Relaxed structures from a DFT study of the reaction AlH3(N(CH3)3)* → AlH3* + N(CH3)3* on Al-terminated RuAl(100) precovered with 5.6 Cl per nm²

They can include metastable forms and reference structures, such as a clean host or a free molecule. Learned potentials proposed many of the starting structures, and made any amorphous part.

A slab (Al48Cl6Ru36), relaxed in rev-vdW-DF2 with the first 48 atoms held:
90
Lattice="10.7907 0 0 -4.1503 9.9606 0 0 0 30" pbc="T T F"
Al 0 0 6
Al 4.15 0.83 6
Al 8.3 1.66 6
Al 1.66 2.49 6
Al 5.81 3.32 6
Al -0.83 4.15 6
Al 3.32 4.98 6
Al 7.471 5.81 6
Al 0.83 6.64 6
Al 4.98 7.471 6
Al -1.66 8.3 6
Al 2.49 9.131 6
Ru 2.075 0.415 7.496
Ru 6.225 1.245 7.496
Ru -0.415 2.075 7.496
Ru 3.735 2.905 7.496
Ru 7.886 3.735 7.496
Ru 1.245 4.565 7.496
Ru 5.395 5.395 7.496
Ru -1.245 6.225 7.496
Ru 2.905 7.056 7.496
Ru 7.055 7.886 7.496
Ru 0.415 8.716 7.496
Ru 4.565 9.546 7.496
Al 0 0 8.993
Al 4.15 0.83 8.993
Al 8.3 1.66 8.993
Al 1.66 2.49 8.993
Al 5.81 3.32 8.993
Al -0.83 4.15 8.993
Al 3.32 4.98 8.993
Al 7.471 5.81 8.993
Al 0.83 6.64 8.993
Al 4.98 7.471 8.993
Al -1.66 8.3 8.993
Al 2.49 9.131 8.993
Ru 2.075 0.415 10.489
Ru 6.225 1.245 10.489
Ru -0.415 2.075 10.489
Ru 3.735 2.905 10.489
Ru 7.886 3.735 10.489
Ru 1.245 4.565 10.489
Ru 5.395 5.395 10.489
Ru -1.245 6.225 10.489
Ru 2.905 7.056 10.489
Ru 7.055 7.886 10.489
Ru 0.415 8.716 10.489
Ru 4.565 9.546 10.489
Al 10.763 0.007 11.966
Al 4.193 0.81 11.973
Al 8.308 1.652 11.998
Al 1.654 2.522 11.951
Al 5.818 3.289 11.97
Al -0.847 4.164 12.007
Al 3.284 5.003 11.973
Al 7.499 5.8 11.975
Al 0.817 6.648 12.027
Al 4.939 7.484 11.996
Al -1.615 8.275 11.991
Al 2.5 9.126 12.027
Ru 2.09 0.425 13.422
Ru 5.394 5.364 13.443
Ru 7.056 7.887 13.415
Ru 6.277 1.243 13.542
Ru -0.402 2.058 13.492
Ru 3.746 2.908 13.477
Ru 7.842 3.749 13.524
Ru 1.196 4.582 13.547
Ru -1.277 6.221 13.633
Ru 2.895 7.081 13.597
Ru 0.428 8.695 13.606
Ru 4.595 9.547 13.621
Al 1.673 2.499 14.743
Al 4.179 0.84 14.77
Al 3.312 4.979 14.766
Al 8.348 1.711 14.944
Al -0.887 4.095 14.943
Al 7.389 5.854 14.895
Al 5.027 7.417 14.898
Al -1.707 8.351 14.894
Al -4.074 9.928 14.877
Al 5.781 3.287 14.966
Al 0.809 6.624 15.056
Al 2.515 9.156 15.053
Cl 6.111 6.576 16.83
Cl -2.78 9.348 16.829
Cl 9.184 2.9 16.881
Cl 5.379 3.081 17.101
Cl 0.654 6.309 17.2
Cl 2.76 9.387 17.195
